formula; symmetry; system; method; remark; result; experimental value
Ag9Cu; C2/m, #12; (100) face, 9.9 Å thin film; HSE06; -; mean density of states in a window of roughly ±0.2 eV centred on EF 0.224 states/eV per atom; -
AgTlSnF6; P312, #149; neutral Tl self-interstitial, 27-atom supercell; LDA; -; "net spin magnetisation per cell 1 μB; maximum site-projected spin moment 0.147 μB"; -
SrAg4; I4/mmm, #139; -; r2SCAN; -; mean density of states in a window of roughly ±0.2 eV centred on EF 0.346 states/eV per atom; -
LaH2I; P-3m1, #164; -; rVV10; -; enthalpy of formation -1.1 eV atom⁻¹; -
NbMo2ReS8; Pmm2, #25; N incorporated on the S sublattice (next to 1 Mo and 2 Nb), site fraction 1/16; PET-MAD-S 1.6 (machine-learned potential); doubtful: it includes the strain energy of another functional's geometry; substitutional energy 1.3 eV; -
ordered Sn0.5Si0.5O2; Cmmm, #65; Bi incorporated on the Si sublattice, site fraction 1/4; PBEsol+D3; -; "calculated widest gap in the density of states around EF 0.980 eV; calculated electronic gap between occupied and empty levels 0.000 eV"; -
Hf2Ir; I4/mmm, #139; (100) face, 4.9 Å thin film; r2SCAN; -; mean density of states in a window of roughly ±0.2 eV centred on EF 1.149 states/eV per atom; -
Zn3GaO4; I-42m, #121; -; r2SCAN+D4; -; mean density of states in a window of roughly ±0.4 eV centred on EF 0.099 states/eV per atom; -
MgVI4; R-3m, #166; Sc incorporated on the Mg sublattice, site fraction 1/4; mBEEF; -; "net spin magnetisation per cell 13 μB; maximum site-projected spin moment 2.721 μB"; -
KGeF3; -; (100) slab, thickness ≈ 14 Å, indices referred to the ordered cell; HISS; -; CBM depth below vacuum 1.3 eV; -
Sr2CaNbO6; P2_1/c, #14; neutral Nb vacancy, 40-atom supercell, referenced to the pure elements; PBEsol; -; formation energy E_f 10.8 eV; -
YP5; P2_1/m, #11; -; HSE12s; -; calculated band-gap energy 0.6 eV; -
In3Ga2Al3As8; P222, #16; Mg incorporated on the In sublattice (site 2 of 3), site fraction 1/6; HSE06; -; "calculated widest gap in the density of states around EF 1.395 eV; calculated electronic gap between occupied and empty levels 0.000 eV"; -
CeNiZn; P-62m, #189; (10-10) face, 17.8 Å thin film; PBEsol; -; surface energy 1.6 J/m2; -
RuNiCuAl2; I4mm; (110) surface, 8.4 Å film; PBEsol; -; surface energy 2.1 J/m2; -
ordered Zr0.6Ti0.4N; C2/m, #12; Hf incorporated on the Zr sublattice (site 1 of 2), site fraction 1/15; optPBE-vdW; doubtful: it includes the strain energy of another functional's geometry; substitutional energy -0.1 eV; -
NbW3Se5Te3; Cm, #8; neutral Te vacancy (site 3 of 3), 24-atom supercell, referenced to the pure elements; r2SCAN-L; doubtful: it includes the strain energy of another functional's geometry; formation energy E_f 2.1 eV; -
BaSr2Fe2O6; I4/mmm, #139; (101) face, 3.8 Å thin film; LDA; "not the ground state; doubtful: it includes the strain energy of another functional's geometry"; surface energy 1.1 J/m2; -
MgMn6Sn6; P6/mmm, #191; Si incorporated on the Sn sublattice (site 1 of 3), 16.7% Si substitution; PBEsol; doubtful; net spin magnetisation per cell 12.62 μB; -
Sc4C2SSe; P-6m2, #187; (11-20) face, 6.9 Å thin film; r2SCAN; -; surface energy 1.6 J/m2; -
Y3Ni2Si2; Immm, #71; (100) face, 10.0 Å thin film; vdW-DF3-opt2; -; E_vac − EF 3.9 eV; -
NaAlPH; P6_3mc, #186; neutral Cu at an interstitial site, 72-atom supercell; HSE06; doubtful; net spin magnetisation per cell 1 μB; -
TaNb5C3; R3; -; r2SCAN+SOC; -; mean density of states in a window of roughly ±0.4 eV centred on EF 0.366 states/eV per atom; -
Al2O3; C2/c, #15; -; LDA; doubtful: it includes the strain energy of another functional's geometry; enthalpy of formation -3.3 eV atom⁻¹; Al2O3 (corundum, R-3c): formation enthalpy -1670 kJ/mol, or -3.462 eV/atom (293 K)
Fr2NaFeCl6; Fm-3m; (110) surface, 11.0 Å film; HSE06; -; maximum site-projected spin moment 4.195 μB; -
CoPdSn2; P-3m1, #164; (10-10) face, 13.6 Å thin film; PBEsol; -; surface energy 1.2 J/m2; -
TaIrGe; P-43m, #215; -; optPBE-vdW; doubtful: it includes the strain energy of another functional's geometry; enthalpy of formation -0.3 eV atom⁻¹; -
CdHg3Mg4S2Se6; Cm; -; HSE06; -; "crystallographic density Dx 5.197 g/cc; mean NN distance 2.564 angstrom; length of lattice vector a 28.50 angstrom; unit cell dimension b 4.253 angstrom; lattice parameter c 7.365 angstrom; β (conventional cell) 105.0 °"; -
BaIrAlO6; P312, #149; (11-20) face, 7.6 Å thin film; PBEsol; -; E_vac − EF 5.7 eV; -
Zn7Ga3; P-1; -; PBEsol; -; mean density of states in a window of roughly ±0.4 eV centred on EF 0.275 states/eV per atom; -
MgLa3Al; Cmcm; -; r2SCAN+D3(BJ)+SOC; -; enthalpy of formation -0.2 eV atom⁻¹; -
Pd2Au2Zn; Fmmm, #69; -; SG4; -; mean density of states in a window of roughly ±0.4 eV centred on EF 0.291 states/eV per atom; -